First-principles data

CdZnSi2As4 [I-4, No. 82] was studied in HSE06, where its theoretical band gap equals 1.71 eV.
PtNa2I6 [R-3, No. 148] was studied in rVV10, where its volume equals 35.0 Å³ per atom.
AuCsSe [Cmcm, No. 63] was studied in HSE06@PBE, where its theoretical band gap equals 2.55 eV.
Within GGA-PBEsol, Al7PSb6 [I-4m2, No. 119] is found to have a bulk modulus of 57 GPa.
Within PET-OMat-S (machine-learned potential), MgSr2Se3 [P-3m1, No. 164] is found to have a shear modulus (Hill average) of 24.94 GPa, a Young's modulus (Hill average) of 63.29 GPa, an elastic constant C11 of 74.09 GPa, an elastic constant C12 of 32.17 GPa, an elastic constant C13 of 29.81 GPa and an elastic constant C33 of 79.17 GPa.
SnTi [I4/mmm, No. 139] was studied in HSE06, where its volume equals 21.3 Å³ per atom.
Within HSE06, C40 chromium disilicide (-3% biaxial strain in the (0001) plane, other dimensions held) is found to have a mean distance to the nearest neighbour of 2.421 Å, a shortest distance from Si to its first shell of neighbours of 2.420 Å and a longest distance from Si to its first shell of neighbours of 2.440 Å.
Within rigid-ion Morse (force field), Sc2LiCuO4 [R-3m] (1 + 1 superlattice) is found to have a volume of 12.8 Å³ per atom.
Within GGA-PBEsol, Zn2CsBO3Cl2 [R32, No. 155] is found to have a mean electronic relative permittivity of 2.568, a long-wavelength refractive index (mean over directions) of 1.603 and a birefringence (extraordinary less ordinary index) of -0.005.
Within GGA-PBEsol, Ru2Nb [P6_3/mmc, No. 194] is found to have a lowest optical phonon at the zone centre (negative if imaginary) of 45.09 cm⁻¹.
Within r²SCAN, SrLi2Te2 [I4/mmm] is found to have a density of 4.400 g/cm³, a mean distance to the nearest neighbour of 2.930 Å, a lattice constant a of 4.299 Å, a lattice constant c of 14.57 Å and a mean distance from the Li site to its 8 nearest neighbours of 2.903 Å.
TaHf3C4 [P4/mmm, No. 123] was studied in SCAN, where its formation energy equals -1.01 eV per atom.
Within GGA-PBEsol, SnAg2BeS4 [I-42m, No. 121] (remark: doubtful: the gap is so narrow that the bands may be inverted) is found to have a mean electron effective mass of 0.10 electron masses.
Within MS2, Mg2SrP2 [P-3m1, No. 164] is found to have a volume of 23.1 Å³ per atom.
Y6C2NO3 [C2/m, No. 12] (at 4 GPa) was studied in SevenNet-0 (machine-learned potential), where its lowest optical phonon at the zone centre (negative if imaginary) equals 115.8 cm⁻¹.
Within r2SCAN+rVV10, IrLaGe [P4/nmm, No. 129] is found to have a volume of 21.8 Å³ per atom.
AgNaS [P4/nmm, No. 129] was studied in r²SCAN, where its mean electron effective mass equals 0.18 electron masses.
Within HSE06, AgRuScY [P4mm, No. 99] is found to have a theoretical band gap of 0.00 eV.
RuLiAs [P-62m, No. 189] was studied in MACE-MPA-0 (machine-learned potential) (remark: without LO-TO splitting), where its highest zone-center phonon frequency equals 371 cm⁻¹.
Within HSE06, AuCu2Pt6La3 [C2/m, No. 12] (remark: doubtful: the cell and its end members may not have kept one structure) is found to have an energy of mixing from LaPt2Au and LaPt2Cu in the P4/mmm structure of 2.609 meV/atom.
TaW2ReP4 [P-6m2] was studied in mBEEF, where its density of states within about 0.2 eV of the Fermi level equals 0.452 states/eV per atom.
Ga4AgRu2 [I4/mmm, No. 139] was studied in r2SCAN+SOC, where its density of states within about 0.2 eV of the Fermi level equals 0.413 states/eV per atom.
Within HISS+SOC, Cu4SnSb [P4/mmm] (on the lattice of Ag4SnSb) is found to have a theoretical band gap of 0.00 eV.
Within r²SCAN, PbHgTe2 [P-4m2, No. 115] is found to have a lattice constant a of 4.805 Å, a lattice constant c of 7.203 Å, a density of 6.620 g/cm³, a mean distance to the nearest neighbour of 2.939 Å and a mean distance from Te to its 4 nearest neighbours of 3.008 Å.
AuRb2CsF4 [Imm2, No. 44] was studied in PET-MAD-S 1.6 (machine-learned potential), where its formation energy equals -2.25 eV per atom.
GaRuMg2 [Imm2, No. 44] was studied in HSE06, where its density of states within about 0.2 eV of the Fermi level equals 0.170 states/eV per atom and its mean Fermi velocity equals 7.454 10⁵ m/s.
Sr2Au2ZnSi5 [Amm2] (-0.5% uniaxial strain along [100]) was studied in mBEEF, where its density of states within about 0.2 eV of the Fermi level equals 0.361 states/eV per atom, its energy relative to the unstrained cell equals 0.128 meV/atom and its uniaxial stress, positive in tension equals -0.389 GPa.
Within rVV10, MgOCl [C2/m, No. 12] is found to have a lowest optical phonon at the zone centre (negative if imaginary) of -209.9 cm⁻¹.
Within optB88-vdW, CaPtPb2O6 [Cmmm] (at 7.5 GPa) (remark: without LO-TO splitting) is found to have a highest zone-center phonon frequency of 626 cm⁻¹.
Within r²SCAN, B2NP [Pmc2_1, No. 26] (-3.6% biaxial strain in the (100) plane) is found to have a longest distance from B to its first shell of neighbours of 1.672 Å and a strain normal to the (100) plane of 1.112 %.
CdCaCs2P2 [P-4m2, No. 115] was studied in r²SCAN, where its mean electron effective mass equals 0.22 electron masses.
Within GGA-PBEsol, AuRhLa2 [R3m, No. 160] is found to have a density of states within about 0.2 eV of the Fermi level of 0.560 states/eV per atom, a mean Fermi velocity of 3.235 10⁵ m/s, a shear modulus (Hill average) of 20.61 GPa, a Young's modulus (Hill average) of 56.11 GPa, an elastic constant C11 of 85.40 GPa and an elastic constant C12 of 53.75 GPa.